Calculated properties

When the Fe_Si defect in zinc-blende SiGe (an ordered alloy, net spin 5 μB at charge -1 and 4 μB at charge -2) is calculated with DD-r2SCAN, the ε(-/2-) − Ev is 1.02 eV and the Ec − ε(-/2-) is 0.08 eV.

When nitrogen atom replacing sulfur in a free-standing 1T-SnS2 monolayer is calculated with r2SCAN+rVV10 + SOC (remark: the same atoms are lower as another defect; such values missed their lab check), the ε(2+/+) − Ev is -0.11 eV, the Ec − ε(2+/+) is 2.07 eV, the (+2/+1) transition level referenced to vacuum is -7.22 eV, the ε(+/0) − Ev is -0.14 eV, the Ec − ε(+/0) is 2.09 eV and the (+1/0) transition level referenced to vacuum is -7.25 eV.

When the W_Ga defect in beta-gallia (on the Ga site with 6 O neighbours at a mean 2.00 Å, net spin 1 μB at charge +2 and 2 μB at charge +1) is calculated with HSE06, the ε(2+/+) − Ev is 2.99 eV and the Ec − ε(2+/+) is 1.22 eV.

When the As_i defect in InSb (indium(III) antimonide) is calculated with DD-RSH-CAM + a hydrogenic model with r2SCAN's band mass (remark: an unsure finite-size correction; a lower state may be missing; spin-orbit coupling matters here, and is left out; this method missed its lab check), the ε(+/0) − Ev is 0.44 eV and the Ec − ε(+/0) is 0.00 eV.

When the v_Ga defect in CuAu-I ordered InGaAs2 (space group P-4m2) (net spin 1 μB at charge -2 and 0 μB at charge -3) is calculated with DD-r2SCAN, the ε(2-/3-) − Ev is 0.59 eV and the Ec − ε(2-/3-) is 0.06 eV.

We ran r2SCAN on Mg on Si's site next to a vacancy of N in β-Si3N4 (space group P63/m) (on the N site with 3 Si neighbours at a mean 1.73 Å, net spin 1 μB at charge 0 and 0 μB at charge -1) (remark: one charge is never the lowest (negative U); this method missed its lab check) and found that its ε(0/-) − Ev is 0.42 eV and its Ec − ε(0/-) is 4.56 eV.

We ran HSE06 on adsorbed Ti atom (Ti_ad) on free-standing monolayer 1T-ZrSe2 (remark: such values missed their lab check) and found that its ε(2+/+) − Ev is 0.53 eV, its Ec − ε(2+/+) is 0.67 eV, its (+2/+1) transition level referenced to vacuum is -5.65 eV, its ε(+/0) − Ev is 0.94 eV, its Ec − ε(+/0) is 0.27 eV and its (+1/0) transition level referenced to vacuum is -5.24 eV.

When an interstitial metal atom, Y, in organosilicate low-k dielectric (SiCOH) with [CH3]/[Si] = 2/3 (mean over cells' lowest sites) is calculated with r2SCAN+rVV10 on r2SCAN geometries (remark: not checked against measurements; the glass is a bond-switching model), the ε(2+/+) − Ev is 1.64 eV and the ε(+/0) − Ev is 4.79 eV.